Y3GaTe2 (space group C2/m), temperature: 300, grain: 20, mass of: Y, mass: 18.0
functional: Boltzmann equation in r²SCAN, with Y's mass set to 18
mean relative phonon linewidth at 300 K (BTE, r2SCAN, one element's mass changed): 0.61 %
relative coherence contribution to the lattice thermal conductivity at 300 K (BTE, r2SCAN, one element's mass changed): 1.37 %
Γ_4ph/Γ_total of heat-carrying phonons at 300 K (r2SCAN, BTE, mass of one element changed): 11.8 %
phonon MFP at 50% κ_L accumulation at 300 K from the r2SCAN BTE with the atomic mass of one element modified: 68.9 nm